vdW-DF gives a (100) film of TiAu (about 14 Å thick) a theoretical energy gap of 0.00 eV.
HSE06 hybrid DFT gives orthorhombic PrNi<sub>2</sub>In in Pmma, #51 a theoretical energy gap of 0.00 eV.
HSE06 hybrid DFT predicts that the (10-10) surface of VAl5 in P6322 (8.4 Å film) has a theoretical energy gap of 0.00 eV.
HSE06 hybrid DFT gives monoclinic Mn<sub>8</sub>Os<sub>2</sub>SiGe in C2/m, #12 a theoretical energy gap of 0.00 eV.
vdW-DF3-opt1 predicts that monoclinic Al<sub>2</sub>Te<sub>5</sub> in C2/m, #12 has a theoretical energy gap of 0.86 eV.
r2SCAN meta-GGA gives a (110) thin film of Ir<sub>2</sub>CoZn (≈8-Å-thick layer) a theoretical energy gap of 0.00 eV.
MS0 gives cubic HfRhCoGa in F-43m, #216 a theoretical energy gap of 0.00 eV.
r2SCAN meta-GGA gives monoclinic Ni<sub>3</sub>AlZn<sub>2</sub>Ga in C2/m, #12 a theoretical energy gap of 0.00 eV.
PBEsol+DMFT predicts that rhombohedral ordered Mo<sub>1.5</sub>W<sub>1.5</sub>Si in R32, #155 has a theoretical energy gap of 0.00 eV.
GGA-PBEsol gives a (100) slab of monoclinic Cu<sub>2</sub>InAlS<sub>2</sub>Se<sub>2</sub> in C2, #5 (film thickness 13.8 Å) a theoretical energy gap of 0.94 eV.
MS-B86bl predicts that monoclinic Ni<sub>2</sub>Cu<sub>3</sub>Ag<sub>3</sub>Al<sub>2</sub> in Pm, #6 has a theoretical energy gap of 0.00 eV.
r2SCAN meta-GGA predicts that a (11-20) slab of rhombohedral SrIrCuZn in R3m, #160 (film thickness 8.6 Å) has a theoretical energy gap of 0.00 eV.
When BiTaO4 (phase not stated) is measured, the band gap is 2.7 eV. HSE06 hybrid DFT gives BiTaO4 in Cm a theoretical energy gap of 4.24 eV.
GGA-PBEsol gives MgCdZn2Te4 in Cm a theoretical energy gap of 0.89 eV.
HISS predicts that tetragonal Cs<sub>2</sub>YbCl<sub>4</sub> in I4/mmm, #139 has a theoretical energy gap of 3.43 eV.
r2SCAN meta-GGA gives monoclinic FeCoPt<sub>4</sub>Ni<sub>3</sub> in Cm, #8 a theoretical energy gap of 0.00 eV.